Within DFT (PBEsol), the band of the O-H stretch of OH bonded to Si (one mode per cell) at the reacting site before the step O-Ru(C5H5)* + HCOOH → O-Ru(O2CH)* + CpH (earlier: RuCp2 binds at O-H and loses Cp as CpH) on Q³ α-cristobalite SiO₂(101) surface (4.9 SiOH nm⁻²) (cell area 1.6 nm²) (remark: such values missed their lab check in r2SCAN+rVV10) is found to have a harmonic frequency of 3611 1/cm.